Crystal & Symmetry & Case & Functional & Remark & Result \\
\hline
the reaction CH3N(C)CH2CH(CH3)O* → CH3N(C)CH2CH(CH2)O* + H* on Ni(111) & - & - & rev-vdW-DF2 & this method missed its lab check & activation barrier from the adsorbed reactant 1.22 eV \\
a free-standing (-101) film of 8 cation layers cut from monoclinic (P21/c) Hf0.5Zr0.5O2 & - & Hf and Zr in alternate planes, with 1 × (3 O replaced by 2 N) on each face per 35 Å² cell & r²SCAN+rVV10 & not checked against measurements & mean bond length of O bound to 2 cations (at the surface) 1.98 Å; mean Bader charge of O bound to 2 cations (at the surface) -1.30 e; mean bond length of O bound to 3 cations (at the surface) 2.09 Å; mean Bader charge of O bound to 3 cations (at the surface) -1.30 e \\
the reaction CHCHCHCHCH* → CHCHCHCHC* + H* on Rh(111) & - & - & harmonic transition-state theory on r²SCAN+rVV10//rev-vdW-DF2 & the same calculation in rev-vdW-DF2 missed its lab check on barriers; the slab's lower magnetic state isn't used & log10 of the forward rate constant in s⁻¹ (200 °C) 10.8; log10 of the forward rate constant in s⁻¹ (300 °C) 11.2; log10 of the forward rate constant in s⁻¹ (400 °C) 11.5; log10 of the backward rate constant in s⁻¹ (300 °C, per site at unit coverages) 7.7 \\
O vacancy with 2 added F atoms near the amorphous SiO$_2$/amorphous InGaZnO$_4$ interface & - & in the amorphous SiO$_2$, 5.6 Å away from interface 1 & DFT-HSE06 & one site in one model; this method missed its lab check & transition level above valence band of amorphous InGaZnO4 (+1/0) 1.44 eV \\
4H-SiC & P63mc & B on C's site next to interstitial C, 4H polytype, charge -1, Cs symmetry & HSE06 at r²SCAN's lattice & - & bond length C-B (at the defect) 1.444 Å \\
bare Cu(111) slab & - & reaction C6H13S* → C6H12 + SH* at a full inhibitor layer of hexanethiol (bound by HexSH → C6H13S* + ½ H2; 6.1 per nm²), 1.48 nm² supercell & optB88-vdW//r²SCAN+rVV10 & r2SCAN+rVV10 missed its lab check on layers' densities and losses & reaction energy (to the separated products) 1.92 eV \\
Pt(CH$_3$)* + O* → Pt(CH$_2$)* + OH* on Pt(111) & - & - & rev-vdW-DF2 & - & C-H distance in the transition state (breaking bond) 1.31 Å; H-O distance in the transition state (forming bond) 1.50 Å; magnitude of the transition state's imaginary frequency (rigid slab) 1001 cm-1; net Bader charge on the adsorbate in the transition state -0.54 e; zero-point correction to the forward barrier -0.14 eV \\
amorphous mixed oxide of indium, gallium and zinc in the atomic proportions 2:2:1 & - & O atom (bonded to 4 In at 2.11 to 2.28 Å), sample 7, generated by quenching, no defect introduced & DFT-r2SCAN & such values missed their lab check; a learned potential made the glass; the sign means little, as η is near 1 & quadrupole coupling C_Q of ¹⁷O 2.02 MHz; field-gradient asymmetry η 0.94 \\